Computed values

bare Ru(0001) surface, reaction Ru(tmm)(CO)3 → C7H5O3Ru* + H* (by C-H scission; Ru(tmm)(CO)3 = tricarbonyl(trimethylenemethane)ruthenium) at a full inhibitor layer of imidazole (bound by imidazole → C3H3N2* + ½ H2; 4.4 per nm²), surface cell area 1.57 nm², p = 10 Pa; transition-state theory on optB88-vdW//r2SCAN+rVV10 (remark: not checked against measurements; assumes that the H is carried off; from a constrained structure, not a true saddle; the inhibitors move aside, over an unknown barrier; the top may be a constrained point on the way into the layer; with estimated vibrations); common logarithm of the net per-site reaction rate in s⁻¹ at 150 °C, competition from other reactions ignored -6.6; common logarithm of the net per-site reaction rate in s⁻¹ at 250 °C, competition from other reactions ignored -5.6; common logarithm of the net per-site reaction rate in s⁻¹ at 350 °C, competition from other reactions ignored -4.8
W(110) surface covered by half a monolayer of oxygen on triply coordinated sites in a (2×1) pattern, reaction RuCp2 → C10H9Ru* + H* (by C-H scission, with the H going to the surface's O; RuCp2 = bis(cyclopentadienyl)ruthenium), A = 1.13 nm² per cell; RPBE//r2SCAN+rVV10 (remark: not checked against measurements); reaction energy from the separated reactants to the adsorbed products 1.26 eV
clean (100) surface of TiN, reaction [C4H7O2]* + Mo(CO)6 → [C4H7O2]Mo(CO)5* + CO at a full inhibitor layer of butanoic acid (bound by nPrCOOH → C4H7O2* + ½ H2; 5.6 per nm²), surface cell area 1.78 nm², p = 10 Pa; transition-state theory on optB88-vdW//r2SCAN+rVV10 (remark: not checked against measurements; from a constrained structure, not a true saddle; the final products' energy is unknown; with estimated vibrations); common logarithm of the net per-site reaction rate in s⁻¹ at 150 °C, competition from other reactions ignored -70.0; common logarithm of the net per-site reaction rate in s⁻¹ at 250 °C, competition from other reactions ignored -57.0; common logarithm of the net per-site reaction rate in s⁻¹ at 350 °C, competition from other reactions ignored -48.2
hydroxylated monoclinic HfO2(-111), with 2.3 terminal OH and 2.3 bridging OH per nm², reaction [C4H9S]* + MoO2Cl2 → Cl* + [C4H9S]MoO2Cl at a full inhibitor layer of butanethiol (bound by BuSH + OH* → C4H9S* + H2O; 3.8 per nm²), 1.31 nm² cell, gas at 10 Pa; transition-state theory on rev-vdW-DF2//r2SCAN+rVV10 (remark: not checked against measurements; a higher saddle may lie on the way; in the adsorbed product the ligand only bridges to the surface; no saddle was found; the products lie above the transition state; with estimated vibrations); common logarithm of the net per-site reaction rate in s⁻¹ at 250 °C, competition from other reactions ignored 1.9; common logarithm of the net per-site reaction rate in s⁻¹ at 400 °C, competition from other reactions ignored 2.7; common logarithm of the net per-site reaction rate in s⁻¹ at 550 °C, competition from other reactions ignored 3.2